We ran DFT (r2SCAN) on intermetallic NbCo2Rh in P4/mmm, No. 123 and found that its interband ε2 at 0.5 eV is 26, its interband ε2 at 0.75 eV is 19, its interband ε2 at 1 eV is 17, its interband ε2 at 1.25 eV is 26, its interband ε2 at 1.5 eV is 37 and its interband ε2 at 2 eV is 51.

When La2Rh4Sn3As (lanthanum rhodium tin arsenide) in P-4m2, No. 115 is calculated with DFT (r2SCAN), the reflectivity for light of wavelength 450 nm is 43 %, the reflectivity for light of wavelength 550 nm is 47 %, the reflectivity for light of wavelength 633 nm is 48 % and the reflectivity for light of wavelength 650 nm is 46 %.